First-principles data

HSE06 predicts that Pt_Au (next to 2 Au and 10 Cu) in Au3 Cu13 [Amm2] (sublattice concentration 1/6) (remark: doubtful: it includes the strain energy of another functional's geometry) has a substitution energy of -0.51 eV.
MACE-MPA-0 (machine-learned potential) gives B_i[0] in Si3 Yb1 [I4/mmm] (64-atom cell, Yb-rich growth conditions) a formation energy of 0.98 eV.
r2SCAN+rVV10 predicts that rutile VO2 [P42/mnm] has a net magnetic moment of 0.33 μB per atom.
r2SCAN0 gives Ca2ZnCdAsP [Pm] a computed band gap of 2.00 eV.
LDA gives As1 Ga4 N1 P2 [P3m1] (remark: doubtful: it includes the strain energy of another functional's geometry) a formation energy of -0.28 eV per atom.
r2SCAN+SOC predicts that Sc_Pt in Al1 Cu1 Pt2 [P4/mmm] (sublattice concentration 1/16) has a density of states within about 0.4 eV of the Fermi level of 0.279 states/eV per atom.
LDA predicts that the (001) surface of Mg3ZnAl [C2/m] (8.3 Å film) has a work function of 3.96 eV.
HSE12s+SOC gives a (10-10) slab of Hf1 Zr2 [P6/mmm] (8.6 Å thick film) a density of states within about 0.2 eV of the Fermi level of 0.971 states/eV per atom.
vdW-DF3-opt1 gives Cd_Mg[0] in Cd1 Mg1 O3 Zn1 [C2/m] (calculated in a cell of 36 atoms) a computed widest gap near the Fermi level of 0.554 eV and a computed gap between filled and empty levels of 0.554 eV.
SOGGA gives Co_Rh[0] in Co3 Mn4 Rh1 [I4/mmm] (calculated in a cell of 32 atoms) a density of states within about 0.4 eV of the Fermi level of 0.866 states/eV per atom, a spin polarisation near the Fermi level of 71.27 %, a net spin moment of the cell of 64.79 μB and a largest spin moment on one atom of 2.968 μB.
HSE06 gives a thin (11-20)-oriented layer of Mg2 Pb1 S3 (thickness ≈ 8 Å, indices referred to the ordered cell) a computed band gap of 2.28 eV.
HSE06 predicts that a (10-11) slab of Ag4 Au1 [R-3m] (4.9 Å thick film) (remark: doubtful: it includes the strain energy of another functional's geometry) has a surface energy of 0.88 J/m².
optB88-vdW gives Pt_Co in chi-WCo3 (sublattice concentration 1/18) a density of states within about 0.4 eV of the Fermi level of 0.837 states/eV per atom, a spin polarisation near the Fermi level of -5.13 %, a net spin moment of the cell of 4.288 μB and a largest spin moment on one atom of 0.339 μB.
HSE06 predicts that As_Sn (site 1 of 4) in Si3 Sn2 [Cm] (sublattice concentration 1/12) has a density of states within about 0.4 eV of the Fermi level of 0.168 states/eV per atom.
HISS predicts that a (11-20) slab of Cd2 Hg2 S1 Se3 [P3m1] (4.3 Å thick film) has an electron affinity of 3.64 eV.
HSE06 predicts that Ru substituting for Pt (site 1 of 3) in La2Pt4CuSi3 [C222] (1 in 12) has a substitution energy of 0.18 eV.
PBEsol gives the (10-11) surface of Ag2Al3 [R-3m] (5.1 Å film) a density of states within about 0.2 eV of the Fermi level of 0.286 states/eV per atom.
TASK gives Cu_Co (site 1 of 2) in Co1 Mg1 [Fd-3m] (sublattice concentration 1/12) a density of states within about 0.4 eV of the Fermi level of 0.719 states/eV per atom, a spin polarisation near the Fermi level of -56.43 %, a net spin moment of the cell of 17.34 μB and a largest spin moment on one atom of 1.889 μB.
r2SCAN gives a (110) slab of C3 Si2 Ta1 [Cmc21] (14.8 Å thick film) a work function of 3.47 eV.
HISS predicts that a (010) slab of Cd3 S3 Te1 Zn1 [Cm] (4.1 Å thick film) has a computed smallest direct gap of 3.726 eV.
PET-OMat-S (machine-learned potential) gives the (001) surface of Y4RhNi [C2/c] (7.6 Å film) a surface energy of 0.99 J/m².
TM predicts that N_i[0] in Ge1 Si2 Ti5 [Fmmm] (32-atom cell, μ_i = μ_i(pure element)) (remark: doubtful: it includes the strain energy of another functional's geometry) has a formation energy of -1.12 eV.
r2SCAN+D3(BJ) predicts that I2 La2 Pb1 [P-3m1] has a mean electron effective mass of 0.35 electron masses.
rev-vdW-DF2 predicts that S2 Se1 Sn2 Te3 Ti1 [P1] has a density of states within about 0.4 eV of the Fermi level of 0.480 states/eV per atom and an energy of mixing from Ti3S2SeTe3 and Sn3S2SeTe3 in the R3 structure of 12.71 meV/atom.